Q: What does r2SCAN+rVV10 give for Li/Nb co-doped rocksalt GaN with 4.17% Li and 4.17% Nb on the cation sites (fully relaxed Ga44Li2Nb2N48 supercell, one special quasi-random structure)?
A: The average AIM (Bader) charge of Ga is 1.75 e, the average AIM (Bader) charge of Nb is 2.50 e, the average AIM (Bader) charge of Li is 0.89 e and the average AIM (Bader) charge of N is -1.75 e.

Q: What does r2SCAN+rVV10 give for rock salt GaN with Sr on 4.17% of the cation sites and Ti on 4.17% of the cation sites (stress-free, one quasi-random Ga44Sr2Ti2N48 cell)?
A: The average AIM (Bader) charge of Ga is 1.73 e, the average AIM (Bader) charge of Ti is 2.11 e, the average AIM (Bader) charge of Sr is 1.42 e and the average AIM (Bader) charge of N is -1.73 e.

Q: What does r2SCAN+rVV10 give for antipolar orthorhombic (Pbca) ZrO2 doped with 12.5 cat.% Ga, charge-compensated by oxygen vacancies on 3.12% of the O sites (film constrained in plane to the (111) net of the polar phase, biaxially strained by -2%, own lowest-energy orientation, alloy modeled by one Zr28Ga4O62 SQS)?
A: The average AIM (Bader) charge of Ga is 2.01 e, the average AIM (Bader) charge of Zr is 2.68 e and the average AIM (Bader) charge of O is -1.34 e.

Task: estimate the r2SCAN+rVV10 result for GaN with 33.3% cation-site Gd doping in the layered-hexagonal (h-BN-type) phase, layers held planar (on a wurtzite-phase (0001) template at -2% epitaxial strain, single quasirandom Ga32Gd16N48 supercell).
Answer: average AIM (Bader) charge of Ga 1.58 e, average AIM (Bader) charge of Gd 1.91 e and average AIM (Bader) charge of N -1.69 e

Task: estimate the r2SCAN+rVV10 result for layered hexagonal (held flat) GaN with Zn on 16.7% of the cation sites and Sn on 16.7% of the cation sites (stress-free, one quasi-random Ga32Zn8Sn8N48 cell).
Answer: average AIM (Bader) charge of Ga 1.69 e, average AIM (Bader) charge of Zn 1.13 e, average AIM (Bader) charge of Sn 2.13 e and average AIM (Bader) charge of N -1.67 e

Q: What does r2SCAN+rVV10 give for Ca+Ge co-substituted GaN in the zinc blende structure (cation site fractions: Ca 25%, Ge 25%) (fully relaxed Ga24Ca12Ge12N48 supercell, one special quasi-random structure)?
A: The average AIM (Bader) charge of Ga is 1.61 e, the average AIM (Bader) charge of Ge is 2.00 e, the average AIM (Bader) charge of Ca is 1.44 e and the average AIM (Bader) charge of N is -1.67 e.

Task: estimate the r2SCAN+rVV10 result for Li/Si co-doped rocksalt GaN with 8.33% Li and 16.7% Si on the cation sites (fully relaxed Ga36Si8Li4N48 supercell, one special quasi-random structure).
Answer: average AIM (Bader) charge of Ga 1.75 e, average AIM (Bader) charge of Li 0.89 e, average AIM (Bader) charge of Si 3.11 e and average AIM (Bader) charge of N -1.91 e